DFT results

theta-Al$_2$O$_3$, Mg atom occupying an Al lattice site paired with an Al vacancy, charge -1, spin 3/2, on the Al site with 4 O at a mean 1.77 Å and the Al site with 6 O at a mean 1.93 Å, about Cs symmetry by PBEsol on HSE06 geometries (remark: the ground state is unsure) -> N↑ − N↓ summed over all Al atoms -0.02 electrons, N↑ − N↓ summed over all Mg atoms 0.00 electrons, N↑ − N↓ summed over all O atoms 3.02 electrons